Sc4Pt3Ga [R-3m] was studied in r²SCAN, where its unit cell dimension a equals 4.662 Å and its lattice constant c equals 22.96 Å.
The (100) face of LaPdSn$_{2}$ [Cmcm] (9.0-Å-thick slab) was studied in PBEsol, where its surface energy per unit area equals 1.04 J m⁻².
Within HLE16, $\mathrm{K_{La}}$ in double perovskite MgLa$_{2}$GeO$_{6}$ (1 of 6 replaced) is found to have a computed largest eigenvalue gap in the neighborhood of the Fermi level of 1.248 eV and a computed HOMO-LUMO gap of 0.000 eV.
Within HSE06, the (100) surface of La2Pt2Au [P4/mbm] (11.5 Å film) (remark: doubtful) is found to have a density of states N(E) averaged over approximately E$_{F}$ ± 0.2 eV of 0.495 states/eV per atom.